Computed values

With transition-state theory on rev-vdW-DF2//r²SCAN+rVV10, we obtain for the reaction Hf(NMe2)4 → C8H23HfN4* + H* (by C-H scission; Hf(NMe2)4 = tetrakis(dimethylamido)hafnium) at a full inhibitor layer of aniline (bound by aniline → aniline*; 1.8 per nm²) on bare Pt(111) surface (1.67 nm² cell, gas at 10 Pa) (remark: not checked against measurements; with estimated vibrations) a base-10 logarithm of the unimolecular rate constant from the adsorbed state in s⁻¹ at 250 °C of 3.7. With transition-state theory on optB88-vdW//r²SCAN+rVV10, we obtain for the reaction Mo(CO)6 → Mo(CO)5* + CO at a full inhibitor layer of methanethiol (bound by MeSH + OH* → CH3S* + H2O; 4.5 per nm²) on non-crystalline Al2O3 with 7.2 surface OH groups per square nanometer (1.11 nm² cell, gas at 10 Pa) (remark: not checked against measurements; from a constrained structure, not a true saddle; one patch of a glass that a learned potential made; the slab has a lower form; with estimated vibrations) a base-10 logarithm of the unimolecular rate constant from the adsorbed state in s⁻¹ at 250 °C of -13.1. With transition-state theory on optB88-vdW//r²SCAN+rVV10, we obtain for the reaction Ru(tmm)(CO)3 → Ru(tmm)(CO)3* (between the inhibitors; Ru(tmm)(CO)3 = tricarbonyl(trimethylenemethane)ruthenium) at a full inhibitor layer of acetylacetone (enol) (bound by Hacac → C5H7O2* + ½ H2; 2.5 per nm²), less one molecule per cell, on bare Ru(0001) surface (1.57 nm² cell, gas at 10 Pa) (remark: not checked against measurements; from a constrained structure, not a true saddle; the top may be a constrained point on the way into the layer; with estimated vibrations) a base-10 logarithm of the unimolecular rate constant from the adsorbed state in s⁻¹ at 250 °C of 10.1. Calculations on the reaction [C2H3O2]* + Ru(tmm)(CO)3 → [C2H3O2]Ru(tmm)(CO)2* + CO (Ru(tmm)(CO)3 = tricarbonyl(trimethylenemethane)ruthenium) at a full inhibitor layer of acetic acid (bound by AcOH + OH* → C2H3O2* + H2O; 4.1 per nm²) on non-crystalline TiO2 with 4.1 surface OH groups per square nanometer (1.46 nm² cell, gas at 10 Pa) with transition-state theory on rev-vdW-DF2//r²SCAN+rVV10 (remark: not checked against measurements; an unconfirmed saddle; one patch of a glass that a learned potential made; with estimated vibrations) yield a base-10 logarithm of the unimolecular rate constant from the adsorbed state in s⁻¹ at 250 °C of -5.2. With transition-state theory on optB88-vdW//r²SCAN+rVV10, we obtain for the reaction GeCl4 → GeCl3* + Cl* on dehydrated a-SiO2 (1.4 free OH nm⁻², strained and exposed Si) (1.45 nm² cell, gas at 10 Pa) (remark: r2SCAN+rVV10 missed its lab check on sticking probabilities; one patch of a glass that a learned potential made; the slab has a lower form; with estimated vibrations) a base-10 logarithm of the unimolecular rate constant from the adsorbed state in s⁻¹ at 250 °C of 6.0. With transition-state theory on rev-vdW-DF2//r²SCAN+rVV10, we obtain for the reaction Ru(tmm)(CO)3 → C7H5O3Ru* + H* (by C-H scission, and then H2O leaves to the gas; Ru(tmm)(CO)3 = tricarbonyl(trimethylenemethane)ruthenium) at a full inhibitor layer of acetic acid (bound by AcOH + OH* → C2H3O2* + H2O; 5.7 per nm²), less one molecule per cell, on Co native oxide surface model: wurtzite CoO(0001), 5.7 OH/nm², all bridging (1.40 nm² cell, gas at 10 Pa) (remark: not checked against measurements; from a constrained structure, not a true saddle; the highest top is that of the by-product's leaving; the true top may be higher; this method nearly closes the oxide's gap; with estimated vibrations) a base-10 logarithm of the unimolecular rate constant from the adsorbed state in s⁻¹ at 250 °C of -4.7. With transition-state theory on HSE06-D3(BJ)//r²SCAN+rVV10, we obtain for the reaction N-H* + HfI4 → N-HfI3* + HI at a full inhibitor layer of acetylacetone (enol) (bound by Hacac + NH2* → C5H7O2* + NH3; 3.4 per nm²) on a-Si3N4 slab terminated by NH2 (4.3 nm⁻²) and NH (4.3 nm⁻²) (1.16 nm² cell, gas at 10 Pa) (remark: not checked against measurements; from a constrained structure, not a true saddle; its edge-sharing tetrahedra may be unusually reactive; one patch of a glass that a learned potential made; other bonds change too; the slab has a lower form; with estimated vibrations) a base-10 logarithm of the unimolecular rate constant from the adsorbed state in s⁻¹ at 250 °C of -42.0. Calculations on the reaction [C5H7O2]* + Mo(NMe2)4 → NMe2* + [C5H7O2]Mo(NMe2)3* (Mo(NMe2)4 = tetrakis(dimethylamido)molybdenum) at a full inhibitor layer of acetylacetone (enol) (bound by Hacac → C5H7O2* + ½ H2; 3.3 per nm²) on bare Mo(110) surface (1.54 nm² cell, gas at 10 Pa) with transition-state theory on rev-vdW-DF2//r²SCAN+rVV10 (remark: not checked against measurements; from a constrained structure, not a true saddle; with estimated vibrations) yield a base-10 logarithm of the unimolecular rate constant from the adsorbed state in s⁻¹ at 250 °C of -34.8. Calculations on the reaction aniline → C6H6N* + H* (by C-H scission) on bare WC(0001), ending in W (0.88 nm² cell, gas at 10 Pa) with transition-state theory on rev-vdW-DF2//r²SCAN+rVV10 (remark: this method missed its lab check on sticking probabilities; with estimated vibrations) yield a base-10 logarithm of the unimolecular rate constant from the adsorbed state in s⁻¹ at 250 °C of 3.0. Calculations on the reaction O-[C4H12NSi]* + HfCpCl3 → O-Hf(C5H5)Cl2* + [C4H12NSi]Cl (HfCpCl3 = trichloro(cyclopentadienyl)hafnium) at a full inhibitor layer of bis(dimethylamino)dimethylsilane (bound by SiMe2(NMe2)2 + H* → SiC4H12N* + C2H7N; 1.7 per nm²) on amorphous HfO2 with 6.7 OH per nm² (1.19 nm² cell, gas at 10 Pa) with transition-state theory on HSE06-D3(BJ)//r²SCAN+rVV10 (remark: not checked against measurements; an unconfirmed saddle; one patch of a glass that a learned potential made; with estimated vibrations) yield a base-10 logarithm of the unimolecular rate constant from the adsorbed state in s⁻¹ at 250 °C of -7.7. With transition-state theory on rev-vdW-DF2//r²SCAN+rVV10, we obtain for the reaction [C4H9S]* + Ru(chd)(CO)3 → [C4H9S]Ru(chd)(CO)2* + CO (Ru(chd)(CO)3 = tricarbonyl(1,3-cyclohexadiene)ruthenium) at a full inhibitor layer of butanethiol (bound by BuSH → C4H9S* + ½ H2; 5.6 per nm²) on bare TiN(100) surface (1.78 nm² cell, gas at 10 Pa) (remark: not checked against measurements; from a constrained structure, not a true saddle; its electronic state is in doubt; the reference layer relaxed to a lower form; with estimated vibrations) a base-10 logarithm of the unimolecular rate constant from the adsorbed state in s⁻¹ at 250 °C of -45.3. Calculations on the reaction O-[C3H9Si]* + Ru(EtCp)2 → O-Ru(EtCp)* + [C3H9Si]EtCp (Ru(EtCp)2 = bis(ethylcyclopentadienyl)ruthenium) at a full inhibitor layer of (dimethylamino)trimethylsilane (bound by SiMe3(NMe2) + H* → SiC3H9* + C2H7N; 3.4 per nm²), less one molecule per cell, on Si(100)-(2×1), with one OH and one H on each dimer, and every OH on the same side of the row (1.18 nm² cell, gas at 10 Pa) with transition-state theory on optB88-vdW//r²SCAN+rVV10 (remark: not checked against measurements; from a constrained structure, not a true saddle; with estimated vibrations) yield a base-10 logarithm of the unimolecular rate constant from the adsorbed state in s⁻¹ at 250 °C of -36.5. Calculations on the reaction [C4H10O3P]H* + MoOCl4 → [C4H10O3P]MoOCl3* + HCl at a full inhibitor layer of butylphosphonic acid (bound by BuPO3H2 → PC4H10O3* + ½ H2; 5.4 per nm²) on bare W(110) surface (1.48 nm² cell, gas at 10 Pa) with transition-state theory on rev-vdW-DF2//r²SCAN+rVV10 (remark: not checked against measurements; each molecule is taken to wait as the bound ion; from a constrained structure, not a true saddle; its electronic state is in doubt; the adsorbed precursor is ionized, so this holds only at about one per cell; with estimated vibrations) yield a base-10 logarithm of the unimolecular rate constant from the adsorbed state in s⁻¹ at 400 °C of -13.2. Calculations on the reaction O-H* + Hf(NMe2)4 → O-Hf(NMe2)3* + HNMe2 (Hf(NMe2)4 = tetrakis(dimethylamido)hafnium) at a full inhibitor layer of butylphosphonic acid (bound by BuPO3H2 + OH* → PC4H10O3* + H2O; 4.5 per nm²) on hydroxylated m-ZrO2(-111) surface (4.5 bridging OH/nm²) (1.33 nm² cell, gas at 10 Pa) with transition-state theory on rev-vdW-DF2//r²SCAN+rVV10 (remark: not checked against measurements; from a constrained structure, not a true saddle; the reference layer relaxed to a lower form; with estimated vibrations) yield a base-10 logarithm of the unimolecular rate constant from the adsorbed state in s⁻¹ at 250 °C of -102.6. With transition-state theory on rev-vdW-DF2//r²SCAN+rVV10, we obtain for the reaction [C6H4N3]* + Hf(NMe2)4 → NMe2* + [C6H4N3]Hf(NMe2)3* (Hf(NMe2)4 = tetrakis(dimethylamido)hafnium) at a full inhibitor layer of benzotriazole (bound by benzotriazole → C6H4N3* + ½ H2; 4.7 per nm²) on bare Cu(111) surface (1.48 nm² cell, gas at 10 Pa) (remark: not checked against measurements; a structure isn't fully relaxed; from a constrained structure, not a true saddle; with estimated vibrations) a base-10 logarithm of the unimolecular rate constant from the adsorbed state in s⁻¹ at 250 °C of -43.5. With transition-state theory on rev-vdW-DF2//r²SCAN+rVV10, we obtain for the reaction O-H* + Ru(C6H6)(chd) → O-Ru(chd)(C6H6·H)* (Ru(C6H6)(chd) = (benzene)(1,3-cyclohexadiene)ruthenium) on Mo native oxide, modeled as a-MoO3 with 4.1 OH/nm² (1.46 nm² cell, gas at 10 Pa) (remark: this method missed its lab check on sticking probabilities; a lower path may exist; from a constrained structure, not a true saddle; its electronic state is in doubt; one patch of a glass that a learned potential made; with estimated vibrations) a base-10 logarithm of the unimolecular rate constant from the adsorbed state in s⁻¹ at 250 °C of -7.4.